Computed values

formula	case	method	remark	result
reduced-density amorphous InGaZnO₄ (ρ = 5.24 g cm⁻³)	O atom (bonded to 1 In, 1 Ga and 1 Zn; 3.47 Å from the defect) at an O vacancy (charge +2; the missing O was bonded to 2 In and 2 Zn; nearest metals In at 2.0 Å, Zn at 2.2 Å, Zn at 2.3 Å, Ga at 3.4 Å and Ga at 3.8 Å)	DFT-r2SCAN	such values missed their lab check; a learned potential made the glass; includes a lasting rearrangement of the glass	C_Q (e²qQ/h) of ¹⁷O 4.24 MHz; asymmetry parameter η of the electric field gradient tensor 0.47
α-cristobalite SiO2(101) with 4.9 single silanols per nm²	N atom (in C8H26N4Zr; bonded to H, 2 C and Zr; donating an H bond to O) of reacted Zr(NMe2)4 (turned into C8H26N4Zr (with H2 from the slab, on O)), coverage 0.61 per nm²	PBEsol ΔSCF on r2SCAN+rVV10 geometries	its lab check passed, but had no case like this; other products may be lower	N 1s binding energy (referenced to the vacuum level of the adsorbate-free surface, calibrated to one measured line) 404.69 eV